Simulation summary

| formula | symmetry | system | functional | remark | result |
|---|---|---|---|---|---|
| hexagonal BiPO4 (10-12) surface | P3121 | - | r2SCAN+rVV10 | perhaps lowered by a distortion | surface energy σ 0.77 J m⁻² |
| NaBeSb | P63/mmc | temperature: 900, bands: hse06, carriers: electrons, doping: 19 | phonons at Γ and the response to a field (r2SCAN+rVV10) | - | low-frequency dielectric constant used as input to AMSET 12.4; effective polar-optical-phonon (POP) energy 24 meV |